When near-interface N_O plus H in an a-HfO2/a-In3GaZn2O8 stack (at a depth of 0.5 Å in amorphous In3GaZn2O8 from interface 1) is calculated with HSE (remark: one site in one model; includes a wider rearrangement of the stack; the passivant doesn't stay bonded at the defect; not checked against measurements), the binding energy (positive if bound) relative to interstitial H 6.3 Å into the amorphous In3GaZn2O8 (Fermi level at the VBM of amorphous In3GaZn2O8) is -0.55 eV and the binding energy (positive if bound) relative to interstitial H 6.3 Å into the amorphous In3GaZn2O8 (Fermi level at mid-gap of amorphous In3GaZn2O8) is -0.55 eV.